Computed values

r2SCAN gives the (20-21) surface of D019 Ti3Ga (P63/mmc) an E<sub>vac</sub> − E<sub>F</sub> of 4.10 eV.

r2SCAN predicts that the (11-1) surface of Ta6O (C2/c) has an E<sub>vac</sub> − E<sub>F</sub> of 3.91 eV.

r2SCAN gives orthorhombic KBa<sub>3</sub>O<sub>2</sub>(001) (Pmmn, No. 59) an E<sub>vac</sub> − E<sub>F</sub> of 2.20 eV.

r2SCAN gives orthorhombic Ta<sub>2</sub>Nb<sub>4</sub>PtAl(012) (Pmmm, No. 47) an E<sub>vac</sub> − E<sub>F</sub> of 4.13 eV.